Computed values

V_N + O near the SiO2/GaN(1-100) interface, 0.5 Å into the GaN from interface 1; HISS (remark: one site in one model; includes a wider rearrangement of the stack; not checked against measurements); energy released on binding a free O atom, with the defect in charge state +1 both before and after 7.38 eV
an As dangling bond (backed by one As, one Ga and one In) with added O near the interface of Al2O3 on As-terminated In0.5Ga0.5As(001), 0.9 Å into the In0.5Ga0.5As from interface 1, the upper As-terminated (001) face of In0.5Ga0.5As against Al2O3; HISS (remark: one site in one model; the site was built around H, so may be tight; a lower structure may be missing; the passivant doesn't stay bonded at the defect; the defect moves or rebonds away from this site; not checked against measurements); energy released on binding a free O atom with the Fermi level at the bottom of the In0.5Ga0.5As conduction band 6.01 eV